DFT results

* Sr$_{2}$MgSn in Fm-3m, (110) facet, 11.3 Å thick layer: r2SCAN+D3(BJ)-ATM work function 2.8 eV
* Ti$_{2}$Ta$_{2}$Zn in Fmmm, (100) facet, 3.5 Å thick layer: HSE06 hybrid DFT work function 4.2 eV
* V$_{2}$MnPd$_{6}$ in C2/m, (001) facet, 7.7 Å thick layer: r2SCAN meta-GGA work function 4.5 eV
* Sc5MnCu4 in P4/mmm, (110) surface, 9.0 Å film: r2SCAN meta-GGA work function 3.4 eV
* MoNiB$_{2}$, (001)-oriented slab, thickness ≈ 13 Å, indices referred to the ordered cell, Co substituted for the outermost Ni: vdW-DF (remark: doubtful) work function 4.1 eV
* YCo$_{2}$P$_{2}$ in P4/nmm, (100) facet, 7.7 Å thick layer: r2SCAN meta-GGA work function 4.1 eV
* LaCrSe$_{3}$ in Pnma, (010) facet, 5.9 Å thick layer: SOGGA work function 4.7 eV
* Hf$_{4}$C$_{3}$N in P4/mmm, (110) facet, 9.2 Å thick layer: rev-vdW-DF2 work function 3.8 eV
* Mg5In2Ga in I4/mmm, (100) surface, 4.5 Å film: r2SCAN meta-GGA work function 3.8 eV
* BaCaAu$_{2}$As$_{2}$ in P-3m1, (11-20) facet, 8.9 Å thick layer: DFT (PBEsol) work function 3.4 eV
* BaIrPtGa2 in P4/nmm, (100) surface, 8.7 Å film: DFT (PBEsol) work function 3.6 eV
* Pd$_{3}$Te$_{2}$ in Ibam, (010) facet, 10.9 Å thick layer: DFT (PBEsol) work function 4.6 eV
* YZrAs in I4/mmm, (100) facet, 8.1 Å thick layer: MGGAC work function 3.6 eV
* InAl$_{2}$Sb$_{3}$ in Imm2, (010) facet, 6.7 Å thick layer: DFT (PBEsol) work function 4.9 eV
* ZrTa2 in P63/mmc, (10-10) surface, 14.4 Å film: HISS work function 3.9 eV
* YPdBC in P4/nmm, (100) facet, 5.6 Å thick layer: DFT (PBEsol) work function 3.9 eV
* Zr$_{2}$PtPdGa$_{2}$ in P-6m2, (11-20) facet, 4.5 Å thick layer: r2SCAN+SOC work function 4.5 eV
* HfZrSeTe$_{3}$ in Cm, free-standing 2D crystal, number of layers: 2: vdW-DF-C09 work function 5.0 eV
* HfZrCN in I-4m2, (100) facet, 9.2 Å thick layer: r2SCAN+SOC work function 2.9 eV
* PdAgF$_{4}$ in C2/m, (100) facet, 10.7 Å thick layer: r2SCAN meta-GGA work function 6.5 eV
* MnS$_{2}$ (manganese disulfide) in R-3m, free-standing 2D crystal, number of layers: 2: DFT-LDA work function 6.0 eV
* MgSc$_{3}$Pd$_{2}$ in P4/mmm, (110) facet, 7.1 Å thick layer: r2SCAN meta-GGA work function 3.6 eV
* CoNi$_{2}$Sn$_{4}$ in C2/m, (001) facet, 15.0 Å thick layer: DFT (PBEsol) work function 4.2 eV
* BaAu2 in I41/amd, (110) surface, 6.3 Å film: HSE06 hybrid DFT work function 2.8 eV